DFT results

We ran rev-vdW-DF2 on the surface reaction Ta(NH2)F4(ads) + H(ads) → Ta(NH2)F3(ads) + HF(ads) on N-terminated ε-TaN(10-11) (remark: this method missed its lab check; a reactant or product has no intact minimum) and found that its activation energy relative to the separately adsorbed reactants is 2.35 eV. When the reaction Rh(C2H4)2(Cp)* + H* → Rh(C2H4)2* + CpH* on Si-terminated MnP-type RhSi(011) (axes b < a < c) is calculated with rev-vdW-DF2 (remark: this method missed its lab check; DFT didn't follow the whole path), the activation energy relative to the separately adsorbed reactants is 0.93 eV. When the surface reaction C2H5(ads) + O(ads) → C2H4(ads) + OH(ads) on Rh(111) is calculated with optB88-vdW//rev-vdW-DF2 (remark: the same calculation in rev-vdW-DF2 missed its lab check), the activation energy relative to the separately adsorbed reactants is 1.19 eV. We ran r2SCAN+rVV10//rev-vdW-DF2 on the reaction AlCl2* + CuCl* → AlCl3* + Cu* on the Al-terminated θ-CuAl2(001) surface (remark: the same calculation in rev-vdW-DF2 missed its lab check) and found that its activation energy relative to the separately adsorbed reactants is 0.36 eV. When the reaction of adsorbed AlCl with adsorbed H to form adsorbed Al and adsorbed HCl on Al-terminated Al3Ti(110) is calculated with RPBE//rev-vdW-DF2, the activation energy relative to the separately adsorbed reactants is 1.91 eV. When the surface reaction Ru(OH)F4(ads) + H(ads) → RuF4(ads) + H2O(ads) on Ru(0001) is calculated with r2SCAN+rVV10//rev-vdW-DF2 (remark: the same calculation in rev-vdW-DF2 missed its lab check; the saddle is only one stage's, and another may be higher; DFT didn't follow the whole path), the activation energy relative to the separately adsorbed reactants is 1.32 eV. When the step in which adsorbed RhCl(PF3)2 and adsorbed AlCl3 react to give adsorbed Rh(PF3)2 and adsorbed AlCl4 on Al/Rh-terminated RhAl(110) is calculated with r2SCAN+rVV10//rev-vdW-DF2 (remark: the same calculation in rev-vdW-DF2 missed its lab check; only an estimate, as no saddle converged; further bonds break past the saddle), the activation energy relative to the separately adsorbed reactants is 0.76 eV. When the reaction MoO2(NH2)Br2* + H* → MoO2(NH2)Br* + HBr* on Mo/N-terminated β-Mo2N(001) is calculated with RPBE//rev-vdW-DF2 (remark: a much lower path may exist; only an estimate, as no saddle converged), the activation energy relative to the separately adsorbed reactants is 1.78 eV. We ran optB88-vdW//rev-vdW-DF2 on the reaction TaF5* + AlI2* → TaF4* + AlFI2* on Al-terminated Al3Ta(110) (remark: the same calculation in rev-vdW-DF2 missed its lab check) and found that its activation energy relative to the separately adsorbed reactants is 0.10 eV. We ran optB88-vdW//rev-vdW-DF2 on the Al(CH3)2* + RuF5* → Al(CH3)2F* + RuF4* step on the (100) surface of RuAl with Al termination (remark: the same calculation in rev-vdW-DF2 missed its lab check; a lower minimum lies just before the saddle) and found that its activation energy relative to the separately adsorbed reactants is 0.32 eV. When the reaction IrH(CO)3* + H* → Ir(CO)3* + H2* on Ir(111) is calculated with optB88-vdW//rev-vdW-DF2 (remark: the same calculation in rev-vdW-DF2 missed its lab check; a lower path, on which other bonds change too, may exist), the activation energy relative to the separately adsorbed reactants is 0.90 eV. We ran rev-vdW-DF2 on the surface reaction CH3CH(CH)NC(CH3)NCH(CH)CH3(ads) + O(ads) → CH3CH(C)NC(CH3)NCH(CH)CH3(ads) + OH(ads) on Co(0001) (remark: this method missed its lab check) and found that its activation energy relative to the separately adsorbed reactants is 1.38 eV. When the reaction Al(C2H5)3Cl* + ScCp2* → Sc(C2H5)Cp2* + Al(C2H5)2Cl* on Al/Sc-terminated Al3Sc(111) is calculated with RPBE//rev-vdW-DF2 (remark: close to its periodic image, so may depend on the cell's size; only an estimate, as no saddle converged), the activation energy relative to the separately adsorbed reactants is 1.11 eV. When the surface reaction RuF5(ads) + SiH3(ads) → RuF4(ads) + SiH3F(ads) on the Ru/Si-terminated (110) surface of CsCl-type RuSi is calculated with RPBE//rev-vdW-DF2 (remark: the saddle has no imaginary mode on a rigid slab; further bonds break past the saddle), the activation energy relative to the separately adsorbed reactants is 1.50 eV. We ran optB88-vdW//rev-vdW-DF2 on the reaction Ni(tmeda)(CH3)Cl* + H* → Ni(tmeda)Cl* + CH4* on Al/Ni-terminated NiAl(110) (tmeda: tetramethylethylenediamine) (remark: the same calculation in rev-vdW-DF2 missed its lab check; a bond is so stretched that an adsorbate may be little more than its pieces; a lower minimum lies just before the saddle; the top lies below the separated reactants or products) and found that its activation energy relative to the separately adsorbed reactants is -0.12 eV. We ran rev-vdW-DF2 on the surface reaction CCCHCHCHO(ads) + O(ads) → CCCHCCHO(ads) + OH(ads) on Cu(111) (remark: this method missed its lab check) and found that its activation energy relative to the separately adsorbed reactants is 0.81 eV. When the surface reaction CH2CC(ads) + O(ads) → CHCC(ads) + OH(ads) on W(110) is calculated with rev-vdW-DF2 (remark: this method missed its lab check), the activation energy relative to the separately adsorbed reactants is 1.70 eV. When the reaction SiH4* + F* → SiH3* + HF* on Mo/Si-terminated tetragonal MoSi2(110) is calculated with r2SCAN+rVV10//rev-vdW-DF2 (remark: the same calculation in rev-vdW-DF2 missed its lab check), the activation energy relative to the separately adsorbed reactants is 1.16 eV. We ran r2SCAN+rVV10//rev-vdW-DF2 on the reaction WCl5* + Si* → WCl4* + SiCl* on Si-terminated tetragonal WSi2(112) (remark: the same calculation in rev-vdW-DF2 missed its lab check; a lower path, on which other bonds change too, may exist; a reactant or product has no intact minimum) and found that its activation energy relative to the separately adsorbed reactants is 1.04 eV. When the reaction Ti(N(CH3)2)4* + H* → Ti(N(CH3)2)3* + HN(CH3)2* on Si-terminated C54-TiSi2(111) is calculated with r2SCAN+rVV10//rev-vdW-DF2 (remark: the same calculation in rev-vdW-DF2 missed its lab check; a lower path, on which other bonds change too, may exist; the barrier may be far too high, as the path may not begin at the reactant's lowest pose; only an estimate, as no saddle converged), the activation energy relative to the separately adsorbed reactants is 1.40 eV. We ran rev-vdW-DF2 on the reaction HfCl4* + H* → HfCl3* + HCl* on Hf/N-terminated HfN(100) (remark: this method missed its lab check; the program warned about an electronic state; freeing the products takes more than this barrier; probably too high; only an estimate, as no saddle converged; a reactant or product has no intact minimum) and found that its activation energy relative to the separately adsorbed reactants is 2.91 eV. When the reaction ZrI4* + Si* → ZrI3* + SiI* on Si-terminated ZrSi2(021) (axes c < a < b) is calculated with optB88-vdW//rev-vdW-DF2 (remark: the same calculation in rev-vdW-DF2 missed its lab check), the activation energy relative to the separately adsorbed reactants is 0.34 eV. When the reaction Ti(N(CH3)2)2Cl2* + AlCl2* → Ti(N(CH3)2)2Cl* + AlCl3* on Al-terminated γ-TiAl(110) is calculated with optB88-vdW//rev-vdW-DF2 (remark: the same calculation in rev-vdW-DF2 missed its lab check), the activation energy relative to the separately adsorbed reactants is 0.45 eV. We ran r2SCAN+rVV10//rev-vdW-DF2 on the elementary step acac* + NH3* -> Hacac* + NH2* on the Mo(111) surface (Hacac: acetylacetone (enol), acac: acetylacetonate) (remark: the same calculation in rev-vdW-DF2 missed its lab check) and found that its activation energy relative to the separately adsorbed reactants is 1.13 eV.